Task: estimate the PBEsol result for a zirconium dopant on a bismuth site (Zr_{Bi}) in bismuth orthosilicate (space group I-43d) (on 1 of 8 sublattice sites).
Answer: energy of substitution -3.08 eV

Task: estimate the PBEsol result for the thallium lithium manganese hydride Tl2LiMnH6 (space group P-3m1).
Answer: formation enthalpy 0.07 eV atom⁻¹

Q: What does r2SCAN give for a neutral silicon monovacancy (V_{Si}) in Hf4SiC2 (space group P2_1/m) (cell size N_atoms = 28)?
A: The density of states within about 0.4 eV of the Fermi energy is 0.432 states/eV per atom.

Task: estimate the PBEsol result for a rubidium dopant on a barium site (Rb_{Ba}) in barium osmium indium oxide Ba2OsInO6 (space group Fm-3m) (on 1 of 6 sublattice sites) (remark: not the ground state).
Answer: calculated occupied-unoccupied gap 0.000 eV

Q: What does r²SCAN+D4 give for MgCdCu3Ga (space group P63mc)?
A: The density of states within about 0.4 eV of the Fermi energy is 0.192 states/eV per atom.

Q: What does r2SCAN give for a neutral bismuth monovacancy (V_{Bi}) in intermetallic SrAuBi (space group P6_3mc) (24-site supercell, all Δμ = 0 relative to the elemental phases) (remark: doubtful)?
A: The formation energy E_f is 2.11 eV.

Task: estimate the HSE06 result for the (11-20) surface of NiCuAl2 (space group R3m) (6.8 Å film).
Answer: calculated VBM–CBM gap 0.00 eV

Task: estimate the PBEsol result for a (001) slab of palladium nickel sulfide PdNi4S8 (space group F-43m) (4.7 Å thick).
Answer: conduction band minimum below the vacuum level 5.26 eV

Task: estimate the RS-DDH result for a neutral As vacancy (site 2 of 3) in Ga6As5Sb (space group Pmm2) (24-atom cell) (remark: doubtful).
Answer: total magnetization of the cell 0.500 μB and maximum local spin moment 0.063 μB

Task: estimate the HSE06 result for a (100) slab of thallium indium selenide TlInSe (space group C2/m) (21.6 Å thick).
Answer: work function 3.32 eV

Task: estimate the PBEsol result for a silicon dopant on a germanium site (Si_{Ge}) in chromium ruthenium iron germanide CrRuFeGe (space group R3m) (on 1 of 8 sublattice sites).
Answer: total magnetization of the cell 0.000 μB and maximum local spin moment 2.062 μB

Q: What does r2SCAN give for PbGe2F6 (space group C2/m)?
A: The lattice parameter along the a axis is 9.977 angstrom, the b-axis lattice constant is 6.806 angstrom, the lattice constant c is 4.558 angstrom, the density is 5.079 g/cm³, the nearest-neighbor distance averaged over all atoms is 1.934 angstrom and the β (conventional cell) is 99.76 deg.

Q: What does HISS+SOC give for the ruthenium boride Ru2B3 (space group P6_3/mmc)?
A: The density of states within about 0.4 eV of the Fermi energy is 0.142 states/eV per atom.

Task: estimate the HSE06 result for the barium strontium lanthanum oxide BaSr2La4O9 (space group R3).
Answer: calculated VBM–CBM gap 4.61 eV

Task: estimate the r2SCAN result for an intermetallic FePt2Au(11-20) slab (space group R-3m) (8.3 Å thick).
Answer: calculated VBM–CBM gap 0.00 eV

Q: What does r2SCAN give for the (100) surface of Ti2RhSi2 (space group C2/m) (8.6 Å film)?
A: The work function is 4.09 eV.

Task: estimate the HSE06 result for a (11-20) slab of hafnium niobium tungsten carbide HfNbWC3 (space group P3m1) (9.5 Å thick).
Answer: calculated VBM–CBM gap 0.00 eV

Q: What does LDA give for a neutral hafnium monovacancy (V_{Hf}) (next to 6 Te) in Hf2TaSe3Te3 (space group P3m1) (cell size N_atoms = 36)?
A: The density of states within about 0.4 eV of the Fermi energy is 0.475 states/eV per atom.

Task: estimate the HSE06 result for Ti2Ta2C3 (space group C2/m).
Answer: calculated VBM–CBM gap 0.00 eV

Task: estimate the PET-OMat-S (machine-learned potential) result for Lu substituting for Ti in TiO2-II (space group Pbcn) (1 in 16).
Answer: energy of substitution -0.01 eV

Task: estimate the HSE06 result for a neutral S antisite on the Re site (site 1 of 2) in Mo3 Re2 S7 Te3 (space group Cm) (30-atom simulation cell).
Answer: calculated occupied-unoccupied gap 0.000 eV

Q: What does SevenNet-l3i5 (machine-learned potential) give for Sc4RhNi2 (space group R-3m)?
A: The V/N is 18.4 Å³ per atom.

Q: What does r2SCAN give for neutral antisite zirconium on the strontium sublattice (Zr_{Sr}) in strontium zirconium tin oxide Sr2ZrSnO6 (space group C2/m) (cell size N_atoms = 30)?
A: The average outward movement of the atoms coordinating the defect site is -0.505 angstrom and the maximum change in position of a host atom is 1.158 angstrom.

Task: estimate the r2SCAN result for intermetallic RuNi4Al5 (space group P4/mmm).
Answer: density of states within about 0.4 eV of the Fermi energy 0.431 states/eV per atom

Task: estimate the r2SCAN result for a neutral Ni-on-Fe antisite (next to 2 Co and 10 Ni) in Fe3Co2PtNi6 (space group Pmm2) (48-atom cell, from the pure elements).
Answer: formation energy E_f 0.75 eV

Q: What does r²SCAN+SOC give for an intermetallic TaNb2Ru5(100) slab (space group Pbam) (5.4 Å thick)?
A: The calculated VBM–CBM gap is 0.00 eV.

Q: What does HSE06+D3(BJ) give for a neutral hydrogen monovacancy (V_{H}) (site 1 of 3) in LiH3NI (space group P2_1) (cell size N_atoms = 24) (remark: doubtful: differences from other cells or methods may come from unequal k-meshes, smearings or other settings)?
A: The maximum local spin moment is 0.312 μB.

Q: What does PBEsol give for an intermetallic MgScGa(001) slab (space group Pnma) (16.6 Å thick)?
A: The density of states within about 0.2 eV of the Fermi energy is 0.700 states/eV per atom.

Q: What does HSEsol give for Y3WO7 (space group C2221)?
A: The density of states within about 0.4 eV of the Fermi energy is 0.167 states/eV per atom.

Q: What does PBEsol give for the (100) surface of Co2PtSi2 (space group P4/mbm) (6.6 Å film)?
A: The work function is 4.93 eV.

Task: estimate the LDA result for an intermetallic PtCu4(001) slab (space group I4/m) (7.4 Å thick) (remark: doubtful: it includes the strain energy of another functional's geometry).
Answer: surface energy σ 2.03 J m-2

Task: estimate the GAM result for a gold dopant on a palladium site (Au_{Pd}) in intermetallic PtPd3Ga4 (space group R3) (on 1 of 12 sublattice sites).
Answer: density of states within about 0.4 eV of the Fermi energy 0.208 states/eV per atom